First-principles data

[HSE] Hf2ON2 in #1: calculated band gap = 3.09 eV
[HSE] Sr2GaPaO6 in P21/c: calculated band gap = 5.20 eV
[HSE] C24H22Mn3N28 in #5: calculated band gap = 1.81 eV
[r²SCAN+U] K2PbNiF6 in #59: calculated band gap = 4.38 eV